{"compound": "extra N atom at an interstitial site near the amorphous Al2O3/amorphous InGa3Zn2O8 interface", "system": "0.7 Å into the amorphous InGa3Zn2O8 from interface 2, bonded to 1 In + 2 O at charge +3, bonded to 1 Ga + 1 O + 2 Zn at charge -1", "method": "DFT-r2SCAN", "remark": "one site in one model; one charge is only metastable; the glass itself may hold the carrier; the same calculation in HSE06 missed its lab check", "(0/-1) charge transition level above the VBM of amorphous InGa3Zn2O8 [eV]": 2.27}
{"compound": "substitutional C on an O site near the amorphous HfO2/amorphous InGa3Zn2O8 interface", "system": "within non-crystalline InGa3Zn2O8, 6.8 Å from interface no. 2", "method": "HISS", "remark": "one site in one model; the glass itself may hold the carrier; the defect moves or rebonds away from this site; includes a wider rearrangement of the stack; an unsure charge correction; the same calculation in HSE06 missed its lab check", "(+6/-2) charge transition level above the VBM of amorphous InGa3Zn2O8 [eV]": 3.58}